Simulation summary

At the GGA-PBEsol level, hexagonal Zr-Fe-Ga compound Zr6FeGa2 in #189 shows a density of 7.17 g/cm3, a decomposition energy (negative if stable) of -13 meV per atom and a density of states at the Fermi level of 1.06 per eV per atom.

According to r2SCAN meta-GGA, hexagonal calcium chromium selenide Ca3CrSe5 in #193 has a density of 4.63 g/cm3, a decomposition energy (negative if stable) of 155 meV per atom, an E_coh of 4.12 eV per atom and a density of states at the Fermi level of 0.06 per eV per atom.

At the r2SCAN+rVV10 level, chalcopyrite zinc tin arsenide in #122 shows a density of 5.55 g/cm3, a decomposition energy (negative if stable) of -98 meV per atom and an E_coh of 3.07 eV per atom. Measurements on it find a density of 5.53 g/cm³ (298 K, pycnometry).

According to r2SCAN+U, CeNiTeO6 in P42nm has a density of 6.17 g/cm3 and a decomposition energy (negative if stable) of 75 meV per atom.

According to r2SCAN meta-GGA, cubic Mo-Zn compound MoZn6 in #225 has a density of 7.33 g/cm3, a decomposition energy (negative if stable) of 4 meV per atom, an E_coh of 2.11 eV per atom and a density of states at the Fermi level of 0.40 per eV per atom.

According to r2SCAN meta-GGA, Ba(IO3)2 in C2/c has a density of 4.81 g/cm3, a decomposition energy (negative if stable) of -142 meV per atom and an E_coh of 3.54 eV per atom. When it is measured, the density is 5.23 g/cm³ (293 K).

At the r2SCAN+rVV10 level, monoclinic ClHg3I2Sb in #6 shows a density of 6.92 g/cm3, a decomposition energy (negative if stable) of 53 meV per atom and an E_coh of 1.66 eV per atom.

At the r2SCAN meta-GGA level, Y6Ir2O in P21/c shows a density of 7.31 g/cm3, a decomposition energy (negative if stable) of 28 meV per atom, an E_coh of 5.87 eV per atom and a density of states at the Fermi level of 0.76 per eV per atom.

According to r2SCAN meta-GGA, orthorhombic strontium europium copper oxide Sr2EuCu3O7 in #47 has a density of 6.39 g/cm3, a decomposition energy (negative if stable) of 8 meV per atom, an E_coh of 4.82 eV per atom and a density of states at the Fermi level of 0.20 per eV per atom.

According to r2SCAN meta-GGA, Y2AgS in P21/m (no spin) has a density of 5.58 g/cm3, an E_coh of 4.73 eV per atom and a density of states at the Fermi level of 0.649 per eV per atom.

At the r2SCAN meta-GGA level, hexagonal barium nickelate in #185 (nonmagnetic calculation) shows a density of 6.12 g/cm3 and an E_coh of 5.00 eV per atom.

According to r2SCAN meta-GGA, tetragonal Ni-Al compound Ni4Al in #87 has a density of 7.97 g/cm3, a decomposition energy (negative if stable) of 49 meV per atom, an E_coh of 4.72 eV per atom and a density of states at the Fermi level of 0.86 per eV per atom.

At the r2SCAN meta-GGA level, rhombohedral lanthanum zirconium sulfide LaZr4S8 in #166 shows a density of 4.00 g/cm3, a decomposition energy (negative if stable) of 21 meV per atom, an E_coh of 5.83 eV per atom and a density of states at the Fermi level of 0.30 per eV per atom.

According to r2SCAN+rVV10, triclinic GeIn5Sb3Te in #1 has a density of 5.62 g/cm3, a decomposition energy (negative if stable) of 7 meV per atom and an E_coh of 3.02 eV per atom.

At the r2SCAN meta-GGA level, trigonal Lu3SSb2 in #164 shows a density of 8.87 g/cm3, a decomposition energy (negative if stable) of 45 meV per atom, an E_coh of 4.96 eV per atom and a density of states at the Fermi level of 0.24 per eV per atom.

According to r2SCAN meta-GGA, hexagonal Zr-Cu-In compound Zr5CuIn3 in #189 (nonmagnetic calculation) has a density of 7.44 g/cm3, an E_coh of 4.73 eV per atom and a density of states at the Fermi level of 0.956 per eV per atom.